Calculated properties

[PBEsol + SOC] L21 MgNi2Sb: Tc with μ* = 0.10 = 1.6 K, Tc with μ* = 0.16 = 0.58 K
[PBEsol + SOC] hexagonal Al5Ba5Sn [P-6m2, No. 187]: Tc with μ* = 0.10 = 0.20 K, Tc with μ* = 0.16 = 0.00 K
[r2SCAN] hexagonal Ga3Ir2Ti3 [P-62m, No. 189]: Tc with μ* = 0.10 = 0.14 K, Tc with μ* = 0.16 = 0.00 K
[r2SCAN] orthorhombic B4Cr [Pnnm, No. 58]: Tc with μ* = 0.10 = 0.00 K, Tc with μ* = 0.16 = 0.00 K
[r2SCAN] Sc2InS [R3m]: Tc with μ* = 0.10 = 0.00 K, Tc with μ* = 0.16 = 0.00 K
[r2SCAN] hexagonal Ge3Y5 [P6_3/mcm, No. 193]: Tc with μ* = 0.10 = 0.00 K, Tc with μ* = 0.16 = 0.00 K
[r2SCAN] tetragonal AlNi2Zn [P4/mmm, No. 123]: Tc with μ* = 0.10 = 0.00 K, Tc with μ* = 0.16 = 0.00 K
[r2SCAN] ZrTiN [Pmmn]: Tc with μ* = 0.10 = 4.9 K, Tc with μ* = 0.16 = 2.0 K
[r2SCAN] tetragonal C2TaTi [P4/mmm, No. 123]: Tc with μ* = 0.10 = 4.7 K, Tc with μ* = 0.16 = 1.5 K
[r2SCAN] hexagonal CSbZr2 [P6_3/mmc, No. 194]: Tc with μ* = 0.10 = 3.7 K, Tc with μ* = 0.16 = 1.5 K
[r2SCAN] orthorhombic GaN2Ti4 [Cmcm, No. 63]: Tc with μ* = 0.10 = 0.20 K, Tc with μ* = 0.16 = 0.00 K
[PBEsol + SOC] YTiPt6 [P4/mmm]: Tc with μ* = 0.10 = 0.00 K, Tc with μ* = 0.16 = 0.00 K
[r2SCAN] B2 AuZn [Pm-3m, No. 221]: Tc with μ* = 0.10 = 1.9 K, Tc with μ* = 0.16 = 0.99 K
[PBEsol + SOC] MnP-type TeZr [Pnma, No. 62]: Tc with μ* = 0.10 = 0.00 K, Tc with μ* = 0.16 = 0.00 K
[r2SCAN] orthorhombic AlNi4Y [Cmmm, No. 65]: Tc with μ* = 0.10 = 0.00 K, Tc with μ* = 0.16 = 0.00 K
[PBEsol + SOC] trigonal InSbSn [P3m1, No. 156]: Tc with μ* = 0.10 = 2.4 K, Tc with μ* = 0.16 = 1.2 K